an O vacancy with added S near the interface of amorphous La2O3 on amorphous SiO2, 1.8 Å into the amorphous La2O3 from interface 1
functional: TASK
remark: one site in one model; a metastable level in HSE06; the defect moves or rebonds away from this site; includes a wider rearrangement of the stack; an unsure charge correction; its depth differs with its charge; the same calculation in HSE06 missed its lab check
(+4/+3) charge transition level above the a-La2O3 VBM: 2.68 eV
(+2/+1) charge transition level above the a-La2O3 VBM: 2.01 eV